When the Si_i defect in cubic Sc2O3 (Ia-3) (using elemental reference phases for the atomic chemical potentials) is calculated with r2SCAN with HSE06 band edges (remark: a lower state may be missing; an unsure finite-size correction; not checked against measurements), the defect formation enthalpy with the Fermi energy at midgap is 1.18 eV and the lowest-formation-energy charge state at midgap is 4 e.
When the C_N defect in beta-Si3N4 (charge 0, spin 1/2, on the N site with 3 Si at a mean 1.73 Å, about C3h symmetry, nucleus: N with 3 Si at 1.73 Å, 2.85 Å from the atom with the most spin, mean of 3 alike) is calculated with PBEsol on HSE06 geometries, the isotropic ¹⁴N hfcc is -0.89 MHz, the b(¹⁴N) in A∥ = a + 2b is -0.09 MHz, the quadrupolar coupling constant CQ for nitrogen-14 is -2.16 MHz and the local spin population from Voronoi analysis is 0.000 electrons.